Simulation summary

LaScTeO6(10-12) slab (space group P-31c), outermost layer O, subsurface 2 O
functional: DFT-r2SCAN
E_surf: 1.04 J m⁻²

ScRuP (space group P-62m), (10-10) surface, ending in Sc over P
functional: DFT-r2SCAN
E_surf: 2.07 J m⁻²

Zr6CuAs2(10-10) slab (space group P-62m), outermost layer Zr, subsurface As, Zr and Zr2Cu
functional: DFT-r2SCAN
E_surf: 1.69 J m⁻²

CaB3O5(OH) (space group Pna21), (110) surface, ending in H over O and H
functional: DFT-r2SCAN
E_surf: 0.75 J m⁻²

Li2U3O7(PO4)2 (space group I41/amd), (001) surface, ending in UO2 over 2 O
functional: DFT-r2SCAN
E_surf: 0.40 J m⁻²

Y3Mg3AgAu2 (space group P-62m), (10-10) surface, ending in half a plane of YMgAg over Mg
functional: DFT-r2SCAN
E_surf: 1.23 J m⁻²

stannite CZGS(110) slab, outermost layer half a layer of Cu2S2, subsurface ZnGeS2
functional: DFT-r2SCAN
E_surf: 0.70 J m⁻²

La4PTe2S(001) slab (space group P2/m), outermost layer half a layer of Te, subsurface 2 La
functional: r2SCAN+rVV10
E_surf: 1.16 J m⁻²